{"formula": "isolated Mg adatom on clean wurtzite ZnO(10-10)", "xc": "r2SCAN+rVV10", "distance to the closest O atom at the transition state for the easiest surface hop [angstrom]": 1.93, "elevation above the unadsorbed surface's outermost atom at the activated state of the easiest hop [angstrom]": 1.48, "Bader charge in the transition state (TS) of the easiest hop [e]": 1.09, "Hirshfeld spin moment (absolute value) of the diffusing adatom at the top of the lowest hopping barrier [Bohr magnetons]": 0.00}
{"formula": "lone Ga ad-atom directly on MgO(100), with no layer in between", "xc": "r2SCAN+rVV10", "nearest O neighbor distance at the minimum-energy binding site [angstrom]": 2.09, "z_ad − z_top(clean) at the lowest-energy site [angstrom]": 2.20, "net Bader charge at the lowest-energy adsorption site [e]": -0.06, "Hirshfeld spin moment (absolute value) of the adsorbed atom at its global-minimum adsorption site [Bohr magnetons]": 0.60}